Simulation summary

β-phase Ga$_2$O$_3$(010) surface after hydroxylation, with areal densities of 5.8 nm⁻² for terminal OH and 5.8 nm⁻² for bridging OH, reaction O-GaMe2* + O → O-GaMe(CH2)* + OH (hydrogen abstraction by a radical; following O-H* + GaMe3 → O-GaMe2* + CH4; the grafted Ga is bonded to one O and one OH of the surface), 1.37 nm² simulation cell / r2SCAN+rVV10 / q$_{Bader}$ of the reacting C atom at the TS: -0.50 e / q$_{Bader}$ of the reacting H atom at the TS: 0.26 e / q$_{Bader}$ of the reacting O atom at the TS: -0.40 e
gas-phase dissociative electron attachment e⁻ + InMe(SH) → InMe + SH⁻ / B2GP-PLYP-D3(BJ)//ωB97X-D3(BJ) (remark: not checked against measurements) / thermochemical threshold E$_{th}$(0 K): -0.39 eV
gas-phase silylation Ir(EtCp)(chd) + SiH4 → Ir(SiH3)(chd) + EtCpH, EtCpH: 1-ethylcyclopentadiene, chd: 1,3-cyclohexadiene / ωB97X-D3(BJ) / entropy of the singlet transition state relative to the separated reactants at 298 K and 1 bar: -153.2 J/(mol K) / ΔE$_{ZPE}$ (singlet TS minus separated reactants): 1.8 kJ/mol
amorphous indium gallium zinc oxide with an atomic ratio of In:Ga:Zn = 3:1:2, O atom (bonded to 3 In and 1 Ga; 3.15 Å from the defect) at interstitial H (charge +1; as a hydroxyl; nearest metals In at 2.6 Å, In at 2.7 Å, In at 2.8 Å, Ga at 2.8 Å and In at 2.9 Å) / HSE06 on r2SCAN geometries (remark: such values missed their lab check; a learned potential made the glass) / oxygen-17 quadrupolar coupling C_Q: 3.53 MHz
OH/H-terminated Ge(100)-(2×1), one of each per dimer, with all OH groups on the same side of the dimer row, reaction O-H* + BCl3 → O-BCl2* + HCl (first ligand exchange), 1.28 nm² simulation cell / transition-state theory on HSE06-D3(BJ)//r2SCAN+rVV10 (remark: r2SCAN+rVV10 missed its lab check on barriers) / log10 of the reaction rate per free site in s⁻¹ from the gas at 1 Torr and 400 °C: 4.5 / log10[k(100 °C)/s⁻¹], starting from the adsorbed state: -0.1 / log10[k(200 °C)/s⁻¹], starting from the adsorbed state: 2.8 / log10[k(300 °C)/s⁻¹], starting from the adsorbed state: 4.7 / log10[k(400 °C)/s⁻¹], starting from the adsorbed state: 6.0
an O vacancy in amorphous In-Ga oxide (In:Ga = 3:1), mean over samples, Fermi level at the conduction band minimum, against ½O2 / r2SCAN (remark: a learned potential made the glass; not checked against measurements) / E$_{form}$,min + E$_{mig}$ (long-range), charge +2: 2.61 eV
AlN (aluminium nitride) in P6$_3$mc, 1/6⟨20-23⟩ partial dislocation, b = 1/6⟨2-203⟩, line direction ⟨11-20⟩, stacking fault on (0001), lowest-energy core structure found, dislocation dipole array with core separation 16 Å / dielectric-dependent r2SCAN hybrid on r2SCAN geometries (remark: the same calculation in HSE06 missed its lab check) / highest occupied electronic state of the two cores, referenced to the bulk valence band edge (bulk E$_g$ = 6.64 eV): 2.10 eV / lowest unoccupied level relative to the bulk VBM (over both cores, bulk band gap 6.64 eV): 4.78 eV
reaction Ti(CH3CH(CH3)O)3(NH3)* → Ti(CH3CH(CH3)OH)(CH3CH(CH3)O)2(NH2)* on N/Ti-terminated TiN(100) / rev-vdW-DF2 (remark: this method puts whole depositions too far uphill) / energy change of the surface reaction, each species adsorbed on its own: 0.45 eV
(Be, Ge)-codoped w-AlN with Be on 4.17% and Ge on 4.17% of cation sites, zero stress, one Al$_{44}$Be$_2$Ge$_2$N$_{48}$ special quasirandom structure (SQS) / r2SCAN+rVV10 / mean BEC of Al perpendicular to c: 2.53 e / Z*$_{33}$(Al), mean, with axis 3 along c: 2.69 e / mean BEC of Be perpendicular to c: 1.81 e / Z*$_{33}$(Be), mean, with axis 3 along c: 1.85 e / mean BEC of Ge perpendicular to c: 2.97 e / Z*$_{33}$(Ge), mean, with axis 3 along c: 3.15 e
ZnO (zinc monoxide), Au replacing Zn (AuZn), charge 0, spin 1/2, about Cs symmetry, nucleus: O with 4 Zn at 1.97 to 2.00 Å, 5.31 Å from the atom with the most spin / HSE06 / ¹⁷O nuclear quadrupole coupling e²Qq/h: -0.38 MHz / asymmetry of the EFG tensor: 0.08 / spin density integrated over the atom's Voronoi cell: 0.007 electrons / p-orbital spin population in the atom's PAW sphere: 0.007 electrons
the gas-phase dissociation Hf(NMe2)3⁺ → Hf(NMe2)2 + NMe2⁺ / ωB97M-V//ωB97X-D3(BJ) (remark: not checked against measurements; a ground state's spin is unsure; the ion is taken intact, though it has a lower isomer) / dissociation energy (T = 0 K): 7.22 eV
transfer of NO from adsorbed Co(NO) to the Co/Si-terminated CoSi(100) surface, leaving Co* / harmonic transition-state theory on rev-vdW-DF2 (remark: this method missed its lab check on barriers; an earlier saddle may be higher) / log10(k$_f$/s⁻¹) at 200 °C: 4.9 / log10(k$_f$/s⁻¹) at 300 °C: 6.3 / log10(k$_f$/s⁻¹) at 400 °C: 7.2 / base-10 logarithm of the per-site reverse rate constant in s⁻¹ at 300 °C and unit coverages: 10.5
atomic Cl adsorbed on a free monolayer of MoS2, with one top S in 16 missing, coverage of 0.72 × 10¹⁴ cm⁻² / RPBE-D3//r2SCAN+rVV10 (remark: not checked against measurements) / adsorption energy, defined as E(adsorbate/surface) − E(surface) − E(free adsorbate): -2.85 eV / E$_{ads}$ (vs. ½ Cl$_2$): -1.56 eV
amorphous In-Ga-Zn oxide (In:Ga:Zn = 4:2:3), O atom (bonded to 3 In and 1 Zn; 3.32 Å from the defect) at an O vacancy (charge +2; the missing O was bonded to 2 In, 1 Ga and 1 Zn; nearest metals Zn at 2.0 Å, In at 2.2 Å, Ga at 2.3 Å, In at 2.6 Å and Zn at 3.1 Å) / r2SCAN (remark: not checked against measurements; a learned potential made the glass; without the cell's charged background, about 0.2 eV higher per unit of positive charge; with the core hole its sign may differ) / initial-state ΔBE(O 1s) vs. the O mean in the defect-free film: -0.30 eV / O 1s binding energy shift in the initial-state approximation, relative to the same atom without the defect: -0.14 eV
β-Si$_3$N$_4$(0001) with 6.0 × 10¹⁴ OH/cm² and 6.0 × 10¹⁴ NH/cm², etch step (*N)SiF3 + HF(g) + NH3(g) → *NH + NH3(g) + SiF4(g) (HF breaking the last Si-N back bond, with NH3 as the proton's relay; once the site has reacted with 2 HF), lateral cell size: 1.50 nm² / HSE06-D3(BJ)//r2SCAN+rVV10 (remark: not checked against measurements; the surface is metastable, as it has a lower form) / ΔE$_{rxn}$ with reactants and products at infinite separation: -0.53 eV / ΔE$_{rxn}$ (separated reactants → separated products, best site found): -0.64 eV / relative energy of the adsorbed product state (separated reactants = 0): -1.50 eV / desorption energy E$_{des}$ of both gas-phase products: 0.97 eV
gas-phase reaction GeMe3(OEt) → GeHMe3 + MeCHO / transition-state theory on CCSD(T)//PBE0-D3(BJ) (remark: not checked against measurements) / log10 k∞ (s⁻¹) at 200 °C: -16.3 / log10 k∞ (s⁻¹) at 300 °C: -11.1 / log10 k∞ (s⁻¹) at 400 °C: -7.4